Computed values

rhombohedral ordered Mg0.4Cd0.6S (R3m) (at a pressure of 2 GPa) was studied in DFT-HSE06, where its calculated smallest direct gap equals 2.803 eV.
orthorhombic TiLiB (Cmcm) was studied in r2SCAN+SOC, where its volume equals 13 Å³ per atom.
InAlO3 (P21/m) was studied in DFT-HSE06, where its energy of formation equals -2.4 eV per atom.
Within HISS, tetragonal LiAgGa2S4 (I-42m) ((001) biaxial strain, ε_∥ = +2.4%, ε_⊥ = 0) is found to have a calculated smallest direct gap of 2.936 eV, an energy relative to the unstrained cell of 10.29 meV/atom and a mean in-plane stress, positive in tension of 3.193 GPa.
Within BLYP, rhombohedral PdSnS2 (R-3m) is found to have an energy of formation of -0.2 eV per atom.
Ti5Cr (P-1) was studied in DFT-r2SCAN, where its energy of formation equals 0.1 eV per atom.
monoclinic Cs2KInBrCl3 (Pm) was studied in DFT-HSE06 (remark: doubtful: it includes the strain energy of another functional's geometry), where its energy of mixing from Cs2KInBr4 and Cs2KInCl4 in the P2/m structure equals 3.575 meV/atom.
In4GaPAs4 (Imm2) (-2.4% uniaxial strain along [010]) was studied in PET-OMat-S (machine-learned potential) (remark: without LO-TO splitting), where its top optical phonon equals 304 cm⁻¹.
orthorhombic ordered MgS0.25Se0.75 (Amm2) was studied in DFT-HSE06, where its energy of formation equals -1.4 eV per atom.
Within rigid-ion Morse (force field), monoclinic Sr3Ca3GeO8 (C2/m) is found to have a volume of 15 Å³ per atom.
Within DFT-HSE06, orthorhombic ordered Si0.5Ge0.5 (Pmma) (biaxial ε_∥ = +4.5%, (010) plane) is found to have a calculated smallest direct gap of 0.799 eV.
tetragonal Ti5Cu3 (P-4m2) was studied in DFT-r2SCAN, where its density equals 6.078 g/cm³, its mean distance to the nearest neighbour equals 2.505 Å, its lattice constant a equals 4.824 Å, its lattice constant c equals 5.048 Å and its mean distance from the Cu site to its first shell of neighbours equals 2.772 Å.
Within optB86b-vdW, hexagonal TiRu7 (P-6m2) is found to have a calculated band gap of 0.0 eV.
hexagonal Ta2GeC (P63/mmc) was studied in DFT-r2SCAN, where its lowest optical phonon at the zone centre (negative if imaginary) equals 79.56 cm⁻¹.
Within DFT-r2SCAN, WAg8 (I4/mmm) is found to have a density of states within about 0.2 eV of the Fermi level of 0.448 states/eV per atom.
Within DFT-r2SCAN, rhombohedral In3SnGe2Sb3 (R3) is found to have a density of states within about 0.4 eV of the Fermi level of 0.350 states/eV per atom, a highest zone-centre vibration of the computed cell of 156.7 cm⁻¹ and an energy of mixing from InSnSb and InGeSb in the P3m1 structure of 8.058 meV/atom.
Within DFT-r2SCAN, TiAu5 (Cmmm) is found to have a longest distance from Ti to its first shell of neighbours of 2.918 Å.
Within PET-OMat-S (machine-learned potential), SrFeCoSi2 (I-4m2) (+2.25% biaxial strain in the (001) plane, other dimensions held) (remark: without LO-TO splitting) is found to have a top optical phonon of 380 cm⁻¹.
Within DFT-HSE06, BaYAu2 (P4/mmm) is found to have an energy of formation of -0.8 eV per atom.
Within PET-OMAD-S (machine-learned potential), orthorhombic PNO (I212121) (remark: without LO-TO splitting) is found to have a top optical phonon of 1248 cm⁻¹.
Within vdW-DF-cx, orthorhombic ordered Si0.75Ge0.25O2 (Pmmm) is found to have a volume of 8 Å³ per atom.
Within DFT-r2SCAN, tetragonal Ga2N (I41/amd) is found to have a density of states within about 0.2 eV of the Fermi level of 0.510 states/eV per atom.
Within SCAN+rVV10, orthorhombic Rb2Li2CaZnSe4 (C222) is found to have a calculated band gap of 2.6 eV.
cubic NiGaAl (F-43m) was studied in SevenNet-0 (machine-learned potential), where its energy of formation equals -0.4 eV per atom.